orthorhombic GdRu2B2 [Fddd], (001)-oriented surface, thickness t = 9.7 Å | PET-OMat-S (machine-learned potential) | surface energy per unit area 2.37 J/m²